Computed values

According to r²SCAN, H_i in a-In-Ga-Zn-O (In:Ga:Zn = 2:1:3) (sample #6, 162 atoms) (remark: a learned potential made the glass; not checked against measurements; the RPA puts such levels lower in energy; the trap may ionise in a larger cell) has an energy of the conduction band minimum relative to the (+1/-1) transition level, between each charge state's most favourable site of -1.16 eV.

At the DLPNO-CCSD(T)/CBS//B3LYP-D4 plus ωB97M-V/SMD solvation level, the reaction HF + SiF(OH)(SiH3)2 → SiF2(OH)(SiH3) + SiH4 in aqueous solution (1 mol dm⁻³ in pure water, undissociated forms, no explicit solvent) (remark: checked against only a few measurements; the continuum hydrates HF too weakly) shows a ΔG of reaction (25 °C) of -158.1 kJ mol⁻¹.